RPA@r2SCAN predicts that AlCdSSb (space group R3m) has a formation energy from the elements of -0.63 eV/atom.
PBEsol predicts that Cs2H6Si (space group Fm-3m) has a formation energy from the elements of -0.26 eV/atom.
PET-OMat-S (machine-learned potential) gives As4La5Sb (space group I4/mmm) a formation energy from the elements of -1.48 eV/atom.
TM gives Cu8Sn (space group I4/mmm) a formation energy from the elements of -0.01 eV/atom.
PBEsol predicts that TaWNbC3 (space group P3m1) has a formation energy from the elements of -0.38 eV/atom.
AM05 gives Br4K2Ni (space group I4/mmm) (remark: doubtful) a formation energy from the elements of -1.22 eV/atom.
PET-MAD-S 1.6 (machine-learned potential) gives Ag2CdGeS4 (space group Pmn21) a formation energy from the elements of -0.47 eV/atom.
HSE06 gives Ag2ZnSiSe2Te2 (space group C2) a formation energy from the elements of -0.36 eV/atom.
PBEsol gives Se3Sn2Sr (space group Immm) a formation energy from the elements of -0.96 eV/atom.
HSE06 predicts that PbCu2O3 (space group Cmmm) (remark: doubtful: it includes the strain energy of another functional's geometry) has a formation energy from the elements of -0.52 eV/atom.
optB88-vdW predicts that CaFe2O4-type CaO4V2 (remark: doubtful: it includes the strain energy of another functional's geometry) has a formation energy from the elements of -2.92 eV/atom.
PBEsol predicts that Al8As3P4Sb (space group P3m1) has a formation energy from the elements of -0.43 eV/atom.
MS0 gives GaNi2W (space group P4/mmm) a formation energy from the elements of -0.17 eV/atom.
PET-OMat-S (machine-learned potential) predicts that Sn5SrTe6 (space group C2/m) has a formation energy from the elements of -0.52 eV/atom.
PBEsol predicts that CdHg3Se7Zn3 (space group R3m) has a formation energy from the elements of -0.42 eV/atom.
PBEsol gives NbV2Sn6 (space group C222) a formation energy from the elements of -0.03 eV/atom.
PBEsol gives V4Mn4Co (space group I4/mmm) a formation energy from the elements of -0.15 eV/atom.
r²SCAN predicts that aluminum orthoarsenate (space group C2) has a formation energy from the elements of -2.02 eV/atom. Experimentally, AlAsO4 (P3121) has a formation enthalpy of -1431.1 kJ/mol (298.15 K).
PBEsol predicts that BiLu2P (space group P4/nmm) has a formation energy from the elements of -0.81 eV/atom.
OFR2 predicts that Fe2Pd5Pt2 (space group C2/m) (spins ferromagnetic) (remark: doubtful: it includes the strain energy of another functional's geometry) has a formation energy from the elements of -0.11 eV/atom.
r²SCAN predicts that AlGaInSb3 (space group P1) (P1 order) (remark: doubtful: it includes the strain energy of another functional's geometry) has a formation energy from the elements of 0.01 eV/atom.
vdW-DF3-opt1 predicts that MgTiCl6 (space group R-3) has a formation energy from the elements of -1.85 eV/atom.
BLYP+D3(BJ) predicts that AuC2Cs (space group P42/mmc) has a formation energy from the elements of 0.10 eV/atom.
PBEsol predicts that Ag2ZnGeSe4 (space group I-42m) has a formation energy from the elements of -0.26 eV/atom.
r²SCAN predicts that Rh4SbZn3 (space group I4/mmm) has a formation energy from the elements of -0.51 eV/atom.
PBEsol predicts that Cu2Ni5Ru (space group P-6m2) has a formation energy from the elements of 0.14 eV/atom.
r²SCAN predicts that TlInSe (space group C2/m) has a formation energy from the elements of -0.42 eV/atom.
SG4 gives C5Mo2Si2W (space group R3m) (remark: doubtful: it includes the strain energy of another functional's geometry) a formation energy from the elements of 0.34 eV/atom.
MS-PBEl predicts that Ti5W (space group Amm2) (remark: doubtful: it includes the strain energy of another functional's geometry) has a formation energy from the elements of 0.07 eV/atom.
MS2 predicts that Au2Ga7Sc (space group I4/mmm) (remark: doubtful: it includes the strain energy of another functional's geometry) has a formation energy from the elements of -0.33 eV/atom.
LDA gives GaNiPtRu (space group F-43m) (remark: doubtful: it includes the strain energy of another functional's geometry) a formation energy from the elements of -0.06 eV/atom.
r2SCAN+D3(BJ) gives S3Se3Sn2Ta (space group P3m1) a formation energy from the elements of -0.65 eV/atom.